DFT results

NpY2K3Te6 (space group C2/m) / r²SCAN+rVV10 / mean atoms-in-molecules (AIM) basin volume for K 22.3 Å3 / mean atoms-in-molecules (AIM) basin volume for Y 16.7 Å3 / mean atoms-in-molecules (AIM) basin volume for Np 23.9 Å3 / mean atoms-in-molecules (AIM) basin volume for Te 50.5 Å3